DFT results

At the rev-vdW-DF2//r2SCAN+rVV10 level, the reaction Ru(cymene)(chd) → Ru(chd)* + cymene* (Ru(cymene)(chd) = (1,3-cyclohexadiene)(p-cymene)ruthenium) at a full inhibitor layer of bis(dimethylamino)dimethylsilane (bound by SiMe2(NMe2)2 → SiC4H12N* + C2H6N*; 1.1 per nm²), less one molecule per cell, on bare TiN(100) (1.78 nm² cell) (remark: not checked against measurements) shows an energy change of reaction from isolated reactants to adsorbed products of -1.44 eV.
According to transition-state theory on rev-vdW-DF2//r2SCAN+rVV10, the reaction HfCp(NMe2)3 → C11H22HfN3* + H* (by C-H scission; HfCp(NMe2)3 = (cyclopentadienyl)tris(dimethylamido)hafnium) at a full inhibitor layer of butyl(dimethylamino)dimethylsilane (bound by SiMe2(nBu)(NMe2) → SiC8H20N* + ½ H2; 1.9 per nm²) on bare ruthenium(0001) (in-plane cell area 1.57 nm², pressure of the gas 10 Pa) (remark: not checked against measurements; a product has no bond to the surface, and might desorb; assumes that the H is carried off; the inhibitors move aside, over an unknown barrier; with estimated vibrations) has a log10 of the net turnover frequency in s⁻¹ at 150 °C, neglecting competing reactions of -14.7, a log10 of the net turnover frequency in s⁻¹ at 250 °C, neglecting competing reactions of -13.3 and a log10 of the net turnover frequency in s⁻¹ at 350 °C, neglecting competing reactions of -12.2.